| formula | symmetry | method | net spin moment [μB per atom] |
|---|---|---|---|
| FeCsSe2 | C2/m | r²SCAN+rVV10 | 0.00 |